formula; symmetry; system; theory; remark; result
NiV2O6; Amm2; -; r2SCAN+U; -; valence-band separation E_v1 − E_v2 within the VBM spin channel 0.03 eV
La₂PTe; R-3m, No. 166; -; r2SCAN+rVV10; -; "reflectivity (450 nm) 27 %; reflectivity (550 nm) 27 %; reflectivity (633 nm) 20 %; reflectivity (650 nm) 18 %"
IrZnGa2; Cmcm; -; r²SCAN; metallic, and in good metals electrons carry most of the heat; "bulk/shear modulus ratio 2.40; longitudinal wave velocity 4.41 km s⁻¹; transverse acoustic velocity 2.28 km s⁻¹; Debye-averaged speed of sound 2.56 km s⁻¹; characteristic Debye temperature Θ 308 K; minimum phonon thermal conductivity 0.82 W m-1 K-1"
Ti₂NbC₂ (titanium niobium carbide); C2/c, No. 15; -; r²SCAN; -; N(E_F) 0.45 per eV per atom
Pb3(SeO3)2Cl2; C2/c; -; r²SCAN; -; elastic stiffness constant C46 0.2 GPa
Sc-Ni-Pd compound ScNi₂Pd; P4/mmm, No. 123; -; r²SCAN; -; magnetic moment per atom 0.14 μ_B/atom
Ti2S3; R-3; -; r²SCAN; -; "per-atom electron population of the occupied Ti(3d) states 2.8; barycentre of the filled part of the Ti 3d band referenced to the Fermi energy -3.18 eV; per-atom electron population of the occupied S(3p) states 4.6; barycentre of the filled part of the S 3p band referenced to the Fermi energy -4.22 eV"
NbSe₂ (niobium selenide); P6₃mc, No. 186; -; r2SCAN+rVV10; -; "Nb-4d N(E_F) per eV per Nb atom 0.77; Se-4p N(E_F) per eV per Se atom 0.10"
Ca-Au-Ga compound CaAuGa₃; Cmcm, No. 63; -; r²SCAN; -; N(E_F) 0.31 per eV per atom
PaI₃Br; C2/m, No. 12; -; r2SCAN+rVV10; -; magnetic moment per atom 0.00 μ_B/atom
Ca₂Ir₄ZnAs₃ (calcium iridium zinc arsenide); P-4m2, No. 115; -; r²SCAN; -; "imaginary dielectric function ε_2 (interband only) at 0.5 eV 34; imaginary dielectric function ε_2 (interband only) at 0.75 eV 33; imaginary dielectric function ε_2 (interband only) at 1 eV 34; imaginary dielectric function ε_2 (interband only) at 1.25 eV 31; imaginary dielectric function ε_2 (interband only) at 1.5 eV 21; imaginary dielectric function ε_2 (interband only) at 2 eV 21"
Y₃MgIr₂PtZn₂; Amm2, No. 38; -; r²SCAN; metallic, and in good metals electrons carry most of the heat; "bulk/shear modulus ratio 2.98; longitudinal wave velocity 4.11 km s⁻¹; transverse acoustic velocity 1.98 km s⁻¹; Debye-averaged speed of sound 2.22 km s⁻¹; characteristic Debye temperature Θ 246 K; minimum phonon thermal conductivity 0.62 W m-1 K-1"
Ti6NiTe2; P-62m; -; r²SCAN; metallic, and in good metals electrons carry most of the heat; "bulk/shear modulus ratio 1.87; longitudinal wave velocity 5.87 km s⁻¹; transverse acoustic velocity 3.28 km s⁻¹; Debye-averaged speed of sound 3.65 km s⁻¹; characteristic Debye temperature Θ 420 K; minimum phonon thermal conductivity 1.0 W m-1 K-1"
K₂NaTlP₂ (potassium sodium thallium phosphide); Ibam, No. 72; -; r2SCAN+rVV10; -; "minimum Tl–P interatomic distance 2.71 angstrom; minimum Na–P interatomic distance 2.91 angstrom; minimum K–P interatomic distance 3.33 angstrom"
Ba6RhAu2; P21/c; -; r²SCAN; -; E_f -0.47 eV atom⁻¹
Ca-Mn-Ir compound Ca₂MnIr₃; R-3m, No. 166; -; r²SCAN; -; magnitude of the Mn spin magnetic moment with spin-orbit coupling 3.60 μB
Tl2Ag5F12; P-1; -; r²SCAN; -; "electron DOS mass m_de 0.60 m0; conduction-band effective DOS at room temperature 1.2e+19 cm^-3; E(next same-spin CB) − E(lowest CB) 0.24 eV; hole effective mass 31 m0; m_h* (DOS) 22 m0; effective density of states in the valence band at room temperature 2.6e+21 cm^-3"
V14FeRu; P4/mmm; 99Ru Mössbauer spectrum; r²SCAN; -; isomer shift (IS) at the Ru site relative to Ru metal 0.30 mm/s
Sr-In-Sn-Bi compound SrInSnBi; Pmmm, No. 47; -; r2SCAN+rVV10; -; "elastic stiffness constant C44 23.5 GPa; elastic stiffness constant C55 26.9 GPa; elastic stiffness constant C66 22.4 GPa"
Hf₃IrAl₃Si₂ (hafnium iridium aluminum silicide); P-62m, No. 189; -; r²SCAN; -; N(E_F) 0.60 per eV per atom
RbTiF₅ (rubidium titanium fluoride); Imma, No. 74; -; r²SCAN; -; valence-band separation E_v1 − E_v2 0.19 eV
Hf-Re compound HfRe₂; P6₃/mmc, No. 194; -; r²SCAN; -; "L* value 83; colour parameter a* 0.00; b* coordinate in CIELAB colour space 8; C*_ab 8"
CaAuZn5; Pnma; -; r²SCAN; -; "average partial charge on calcium by Bader partitioning 1.37 e; average partial charge on gold by Bader partitioning -1.04 e; average partial charge on zinc by Bader partitioning -0.07 e"
K2YNpS4; P2/m; -; r2SCAN+rVV10; -; E_f -2.05 eV atom⁻¹